With r2SCAN+D3(BJ)-ATM, we obtain for K₂Li₂HfTe₄ (#21) a lowest q = 0 optical phonon frequency ν_opt (minus sign if imaginary) of 35.39 cm^-1, an average electronic part of the relative permittivity of 4.569 and a directionally averaged long-wavelength refractive index of 2.137.
Calculations on Ba2ZnIn3 (Cm) with DFT-r2SCAN yield an atomic volume of 31 Å3/atom.
Calculations on Ta₄W₅ (#164) with DFT-HSE06 yield a calculated bandgap energy of 0.0 eV.
Calculations on InAlPBi (P2221) with DFT-r2SCAN yield a Voigt–Reuss–Hill shear modulus of 27.41 GPa, a Young's modulus (Voigt–Reuss–Hill average) of 70.41 GPa, a Voigt-Reuss-Hill Poisson ratio ν_VRH of 0.284, a longitudinal wave velocity of the polycrystalline aggregate of 4.042 km/s, a transverse sound velocity vt of the polycrystalline aggregate of 2.219 km/s and an elastic-constant Debye temperature TD of 241.2 K.